MgAgAl3 (P21/m) | DFT (r2SCAN) | elastic tensor component C$_{44}$: 33.1 GPa | elastic tensor component C$_{55}$: 35.1 GPa | elastic tensor component C$_{66}$: 33.5 GPa | elastic tensor component C$_{15}$: -10.7 GPa | elastic tensor component C$_{25}$: 0.4 GPa | elastic tensor component C$_{35}$: -4.7 GPa